Simulation summary

| Crystal | Symmetry | Functional | Remark | Result |
|---|---|---|---|---|
| ordered Rb$_{0.5}$K$_{0.5}$LaTe$_{2}$ | C2/m | PET-OMat-S (machine-learned potential) | - | lowest optical phonon frequency at Γ (imaginary shown as negative) 50.08 cm^-1 |
| ScAlO3 | R-3 | DFT (LDA) | - | lowest optical phonon frequency at Γ (imaginary shown as negative) 242.4 cm^-1; mean electronic dielectric constant ε$_{∞}$ 4.167; n$_{∞}$ (orientational average) 2.041; optical birefringence (extraordinary minus ordinary) -0.060 |
| MnSiSb$_{2}$ | P3m1 | MACE-MPA-0 (machine-learned potential) | doubtful: it relaxed to a cell whose proportions differ from the given one's by over 8% | lowest optical phonon frequency at Γ (imaginary shown as negative) 41.85 cm^-1 |
| ZrSiC$_{2}$ | Pmc2$_{1}$ | PET-MAD-S 1.6 (machine-learned potential) | - | lowest optical phonon frequency at Γ (imaginary shown as negative) 118.3 cm^-1 |
| HfZr$_{2}$CN$_{2}$ | Imm2 | PET-MAD-S 1.6 (machine-learned potential) | - | lowest optical phonon frequency at Γ (imaginary shown as negative) 137.4 cm^-1 |
| ordered GaTe$_{0.5}$Se$_{0.5}$ | P3m1 | PET-OMat-S+D3(BJ) (machine-learned potential) | - | lowest optical phonon frequency at Γ (imaginary shown as negative) 19.71 cm^-1 |
| NbCrC | P4/nmm | SevenNet-l3i5 (machine-learned potential) | - | lowest optical phonon frequency at Γ (imaginary shown as negative) -131.3 cm^-1 |
| ordered InP$_{0.5}$Sb$_{0.5}$ | P3m1 | PET-MAD-S 1.6 (machine-learned potential) | - | lowest optical phonon frequency at Γ (imaginary shown as negative) 41.35 cm^-1 |
| Ta$_{4}$VC$_{5}$ | Immm | PET-OMat-S (machine-learned potential) | - | lowest optical phonon frequency at Γ (imaginary shown as negative) 82.67 cm^-1 |
| Zr$_{2}$PdZn | P4/mmm | PET-OMat-S (machine-learned potential) | - | lowest optical phonon frequency at Γ (imaginary shown as negative) 80.04 cm^-1 |
| PtAgCu2 | Pmm2 | EAM (force field) | - | lowest optical phonon frequency at Γ (imaginary shown as negative) 78.54 cm^-1 |
| ordered FeGe$_{0.5}$Si$_{0.5}$ | P2$_{1}$ | SevenNet-0 (machine-learned potential) | - | lowest optical phonon frequency at Γ (imaginary shown as negative) 100.8 cm^-1 |
| Ta2NbCN2 | Amm2 | PET-OMAD-S (machine-learned potential) | - | lowest optical phonon frequency at Γ (imaginary shown as negative) 164.1 cm^-1 |
| NbMo$_{2}$ | Fmmm | DFT-PBE | - | lowest optical phonon frequency at Γ (imaginary shown as negative) 144.8 cm^-1 |
| Pt$_{3}$Pd$_{2}$ | R$\bar{3}$m | MACE-MPA-0 (machine-learned potential) | - | lowest optical phonon frequency at Γ (imaginary shown as negative) 43.08 cm^-1 |
| LaSi2TaO8 | I-4m2 | DFT-PBEsol | - | lowest optical phonon frequency at Γ (imaginary shown as negative) 86.95 cm^-1; mean electronic dielectric constant ε$_{∞}$ 4.292 |
| FeCu$_{4}$Al$_{5}$ | C2/m | EAM (force field) | doubtful: it relaxed to a cell whose proportions differ from the given one's by over 8% | lowest optical phonon frequency at Γ (imaginary shown as negative) -47.62 cm^-1 |
| YScInN$_{3}$ | Imm2 | PET-OMAD-S (machine-learned potential) | - | lowest optical phonon frequency at Γ (imaginary shown as negative) 122.6 cm^-1 |
| ordered GeAs$_{0.5}$P$_{0.5}$ | Cm | MACE-MPA-0+D3(BJ) (machine-learned potential) | - | lowest optical phonon frequency at Γ (imaginary shown as negative) 57.62 cm^-1 |
| TiNbC | P3m1 | SevenNet-l3i5 (machine-learned potential) | - | lowest optical phonon frequency at Γ (imaginary shown as negative) 196.7 cm^-1 |
| ordered NiGe$_{0.5}$Si$_{0.5}$ | P2$_{1}$ | PET-OMat-S (machine-learned potential) | - | lowest optical phonon frequency at Γ (imaginary shown as negative) 88.78 cm^-1 |
| CsTlP2S6 | Imm2 | DFT-PBEsol | - | lowest optical phonon frequency at Γ (imaginary shown as negative) 23.17 cm^-1; mean electronic dielectric constant ε$_{∞}$ 5.024; n$_{∞}$ (orientational average) 2.241 |
| HfZrTi2N4 | R-3m | PET-MAD-S 1.6 (machine-learned potential) | - | lowest optical phonon frequency at Γ (imaginary shown as negative) 104.0 cm^-1 |
| ordered Sn$_{0.5}$Si$_{1.5}$Ge$_{3}$Pb | P31m | DFT-PBEsol | - | lowest optical phonon frequency at Γ (imaginary shown as negative) 37.94 cm^-1 |